[r2SCAN] ZnVO₃ (space group Cmcm), (0 1 0) surface, 15.2 Å film: maximum local spin moment = 0.802 Bohr magnetons